First-principles data

With r²SCAN, we obtain for the (2-1-11) surface of AlHf3N5 (space group P-31m) (remark: may be polar) an E_surf of 1.24 J/m^2.

With r²SCAN, we obtain for Bi4Sr9Ba3I4Br8 (111) (space group No. 12) an E_surf of 0.25 J/m^2.

Calculations on TaCoSr2O6 (10-10) (space group No. 190) (treated as non-magnetic) with r²SCAN (remark: may be polar) yield an E_surf of 1.87 J/m^2.

With r²SCAN+rVV10, we obtain for Sc2CuCsSe4 (001) (space group No. 63) an E_surf of 0.53 J/m^2.

With r²SCAN, we obtain for GaNi3Sb (11-24) (space group No. 187) (treated as non-magnetic) an E_surf of 1.63 J/m^2.

Calculations on cubic WSnO4 (100) with GGA-PBEsol yield an E_surf of 0.27 J/m^2.

With r²SCAN, we obtain for Al13Li12O26 (01-12) (space group No. 148) an E_surf of 1.39 J/m^2.

With r²SCAN, we obtain for the (110) surface of Pa3Co20B6 (space group Fm-3m) an E_surf of 2.26 J/m^2.

Calculations on ZnB2O4 (10-10) (space group No. 148) with r²SCAN yield an E_surf of 0.76 J/m^2.

Calculations on the (01-13) surface of Mg3TeSe2 (space group P-3m1) with r²SCAN yield an E_surf of 0.40 J/m^2.

Calculations on VTiC2 (10-14) (space group No. 166) with r²SCAN+rVV10 yield an E_surf of 1.83 J/m^2.

Calculations on PbBO3 (0001) (space group No. 148) with r²SCAN yield an E_surf of 0.43 J/m^2.

With GGA-PBEsol, we obtain for L12 SnPt3 (110) an E_surf of 1.77 J/m^2.

With r²SCAN, we obtain for α-Si3N4 (21-30) (remark: may be polar) an E_surf of 2.97 J/m^2. In experiments on Si3N4 (phase not stated), the mean surface energy is 1.8 J/m² (powder, clean, not oxidised).

Calculations on the (-111) surface of LiY9W4O24 (space group P-1) with r²SCAN yield an E_surf of 1.22 J/m^2.

With r²SCAN, we obtain for HT-clinoenstatite MgSiO3 (010) an E_surf of 1.27 J/m^2.

Calculations on Mo25As19 (20-1) (space group No. 8) with r²SCAN yield an E_surf of 1.02 J/m^2.

Calculations on CdCu2Rh2Mg3Sb4 (101) (space group No. 115) with r²SCAN+rVV10 yield an E_surf of 1.12 J/m^2.

Calculations on half-Heusler SnRhTi (331) with r²SCAN yield an E_surf of 1.33 J/m^2.

With r²SCAN, we obtain for Al4Pd3Ge (0001) (space group No. 166) an E_surf of 1.22 J/m^2.

Calculations on SnAlCuLiRbS5 (100) (space group No. 17) with r²SCAN yield an E_surf of 0.36 J/m^2.

Calculations on the (10-10) surface of LuCdAsSe (space group P63mc) with r²SCAN+rVV10 (remark: may be polar) yield an E_surf of 1.18 J/m^2.

With r²SCAN, we obtain for PbSi2O5 (100) (space group No. 62) an E_surf of 0.26 J/m^2.

Calculations on Sr3Te2S (01-12) (space group No. 164) with r²SCAN+rVV10 yield an E_surf of 0.44 J/m^2.

With r²SCAN+rVV10, we obtain for Pt3ScCs (0001) (space group No. 164) an E_surf of 0.07 J/m^2.

Calculations on Bi16O7SF32 (11-1) (space group No. 1) with r²SCAN+rVV10 yield an E_surf of 0.47 J/m^2.

Calculations on BeNi2Si (111) (space group No. 225) (treated as non-magnetic) with r²SCAN yield an E_surf of 1.98 J/m^2.

With r²SCAN, we obtain for TiHfZnO5 (100) (space group No. 51) an E_surf of 0.99 J/m^2.

Calculations on Ag3LiTe2 (001) (space group No. 14) with r²SCAN yield an E_surf of 0.27 J/m^2.

With r²SCAN+rVV10, we obtain for Bi2AgTe4 (100) (space group No. 12) an E_surf of 0.26 J/m^2.

With r²SCAN, we obtain for the (20-21) surface of Hf2GeC (space group P63/mmc) an E_surf of 1.98 J/m^2.

Calculations on Zn2Cu3RhCa6As6 (0001) (space group No. 189) with r²SCAN yield an E_surf of 1.05 J/m^2.